Compound	Case	Functional	Remark	ΔE$_{B}$(Zn 1s, initial state) with respect to the pristine-film Zn average [eV]	Initial-state Zn 1s core-level binding energy shift relative to the same atom in the defect-free structure [eV]
amorphous InGaZnO4 (cooled at 3 K/ps)	Zn atom (bonded to 3 O and 1 H; to 4 O without the defect; 1.93 Å from the defect) at an O vacancy holding one H (charge +1; as H on metal; the missing O was bonded to 1 Ga and 3 Zn; nearest metals Ga at 1.8 Å, Zn at 1.9 Å, Zn at 2.9 Å, Zn at 3.1 Å and Ga at 3.3 Å)	r²SCAN	not checked against measurements; a learned potential made the glass; includes a lasting rearrangement of the glass; without the cell's charged background, about 0.2 eV higher per unit of positive charge; with the core hole its sign may differ	0.82	0.51